[PET-OMAD-S (machine-learned potential)] ZrTaV4 intermetallic (I-4m2, no. 119): energy difference ΔE with respect to the Pmma ordered configuration = 5.343 meV per atom